First-principles data

In0.4375Ga0.5625As/In0.1875Al0.125Ga0.6875As on In0.25Al0.75As(001); HSE06 with spin–orbit coupling; electron barrier from the first layer into the second: 0.251 eV; hole barrier from the first layer into the second: 0.0975 eV; calculated first layer's gap: 0.743 eV; calculated second layer's gap: 1.09 eV
In$_{0.375}$Ga$_{0.625}$As$_{0.625}$P$_{0.375}$/AlAs$_{1-x}$P$_x$ (x = 0.1875) on a (001) GaAs substrate; HSE06 with spin–orbit coupling; electron barrier from the first layer into the second: 0.137 eV; hole barrier from the first layer into the second: 0.571 eV; calculated first layer's gap: 1.25 eV; calculated second layer's gap: 1.96 eV
Hg$_{0.375}$Zn$_{0.0625}$Cd$_{0.5625}$Te/MgTe on a (001) CdTe substrate; HSE06 with spin–orbit coupling; electron barrier from the first layer into the second: 1.46 eV; hole barrier from the first layer into the second: 0.858 eV; calculated first layer's gap: 0.619 eV; calculated second layer's gap: 2.93 eV
GaAs0.5625Sb0.4375/In0.1875Al0.5625Ga0.25As on GaAs(001); HSE06 with spin–orbit coupling; electron barrier from the first layer into the second: 0.129 eV; hole barrier from the first layer into the second: 0.848 eV; calculated first layer's gap: 0.866 eV; calculated second layer's gap: 1.84 eV
NaSbO3/AgTaO3 on LaGaO3(001); a dielectric-dependent hybrid with spin–orbit coupling (remark: this method failed a lab check: barrier for electrons); electron barrier from the first layer into the second: 1.23 eV
In$_{0.8125}$Al$_{0.125}$Ga$_{0.0625}$As/AlAs$_{1-x}$Sb$_x$ (x = 0.75) on a (001) In$_{0.875}$Al$_{0.125}$As substrate; HSE06 with spin–orbit coupling; electron barrier from the first layer into the second: 1.08 eV; hole barrier from the first layer into the second: -0.160 eV; calculated first layer's gap: 0.559 eV; calculated second layer's gap: 1.47 eV
InAs/Al$_x$Ga$_{1-x}$Sb (x = 0.9375) on a (001) AlSb substrate; HSE06 with spin–orbit coupling; electron barrier from the first layer into the second: 1.45 eV; hole barrier from the first layer into the second: -0.133 eV; calculated first layer's gap: 0.175 eV; calculated second layer's gap: 1.50 eV
Ge$_{1-x}$Sn$_x$ (x = 0.125)/Si$_{1-x}$Ge$_x$ (x = 0.84375) on a (001) Ge$_{0.9}$Sn$_{0.1}$ substrate; HSE06 with spin–orbit coupling; electron barrier from the first layer into the second: 0.170 eV; hole barrier from the first layer into the second: 0.148 eV; calculated first layer's gap: 0.280 eV; calculated second layer's gap: 0.598 eV